Simulation summary

Cu7Si3 (Im-3m)
functional: r2SCAN
density: 6.63 g/cm³
cohesive energy: 3.99 eV/atom
states at Fermi level: 0.225 per eV per atom

SnH2B2O5 (Cm)
functional: r2SCAN+rVV10
density: 3.95 g/cm³
cohesive energy: 5.39 eV/atom

BiAuO3 (Pnma)
functional: r2SCAN
density: 9.24 g/cm³
cohesive energy: 3.60 eV/atom

Hg2InNbF6 (P3)
functional: r2SCAN+rVV10
density: 6.69 g/cm³
energy above competing phases: 45 meV/atom
cohesive energy: 4.00 eV/atom
states at Fermi level: 0.07 per eV per atom

Tl2TeCl6 (Fm-3m)
functional: r2SCAN
density: 4.76 g/cm³
energy above competing phases: -42 meV/atom
cohesive energy: 2.55 eV/atom

Hg3Se2F2 (I213)
functional: r2SCAN
density: 8.79 g/cm³
energy above competing phases: -35 meV/atom
cohesive energy: 2.07 eV/atom

AsBr5Cl4 (I-4)
functional: rev-vdW-DF2
density: 3.20 g/cm³

Tl2Sb2S (P31m)
functional: r2SCAN+rVV10
density: 7.17 g/cm³
energy above competing phases: 28 meV/atom
cohesive energy: 2.90 eV/atom